compound & system & theory & remark & transition-state energy, E$_{TS}$, with the bare neutral site and HCl in the gas phase as the energy zero [eV] \\
\hline
oxygen vacancy near the interface between a HfO$_2$/SiO$_2$ stack and Si$_{0.75}$Ge$_{0.25}$(001) strained to the silicon lattice & 0.3 Å into the Si0.75Ge0.25 from interface 1, the upper (001) face of Si0.75Ge0.25 against SiO2, total charge 0, reaction: among the atoms of Si-Si + HCl, a step that breaks Si-Si and O-H and forms Si-H and Si-H & r2SCAN+rVV10 & one path at one site in one model; a more direct path may be much lower; not checked against measurements & 0.50 \\
near-interface V_O in a HfO$_2$/SiO$_2$/Si(001) heterostructure & 0.3 Å into the Si from interface 1, the upper (001) face of Si against SiO2, total charge 0, reaction: among the atoms of Si-Si + HCl, a step that breaks Si-Si, Hf-Cl and O-H and forms Si-H, Si-Cl and Si-H & DFT-HSE06 & one path at one site in one model; a more direct path may be much lower; an end point may not be fully relaxed; more than one step, with one saddle converged; not checked against measurements & 1.14 \\